Q: What does harmonic transition-state theory on rev-vdW-DF2 give for the reaction Ru(tmm)(CO)3* → Ru(tmm)(CO)2* + CO* on Ru(10-15) (tmm: trimethylenemethane) (remark: this method missed its lab check on barriers; an earlier saddle may be higher; it probably has a faster way to split; the saddle is mainly another motion than the bond's breaking)?
A: The log10 of the forward rate coefficient in s⁻¹ at 200 °C is 11.5, the log10 of the forward rate coefficient in s⁻¹ at 300 °C is 11.7, the log10 of the forward rate coefficient in s⁻¹ at 400 °C is 11.9, the log10 of the reverse rate coefficient in s⁻¹ per surface site at 300 °C, for unit coverages of the reacting species is 2.9 and the log10 of the reaction probability per gas-surface collision at 300 °C is 0.0.

Task: estimate the harmonic transition-state theory on rev-vdW-DF2 result for C₂H₂* dissociation to CHC* + H* at the (321) surface of molybdenum (remark: this method missed its lab check on barriers).
Answer: log10 of the forward rate coefficient in s⁻¹ at 200 °C 7.3, log10 of the forward rate coefficient in s⁻¹ at 300 °C 8.4, log10 of the forward rate coefficient in s⁻¹ at 400 °C 9.2, log10 of the reverse rate coefficient in s⁻¹ per surface site at 300 °C, for unit coverages of the reacting species 4.5 and log10 of the reaction probability per gas-surface collision at 300 °C 0.0

Q: What does harmonic transition-state theory on rev-vdW-DF2 give for the reaction Al(acac)(CH3)* → Al(acac)* + CH3* on Rh(211) (acac: acetylacetonate) (remark: this method missed its lab check on barriers)?
A: The log10 of the forward rate coefficient in s⁻¹ at 200 °C is 12.7, the log10 of the forward rate coefficient in s⁻¹ at 300 °C is 12.8, the log10 of the forward rate coefficient in s⁻¹ at 400 °C is 12.9 and the log10 of the reverse rate coefficient in s⁻¹ per surface site at 300 °C, for unit coverages of the reacting species is 8.3.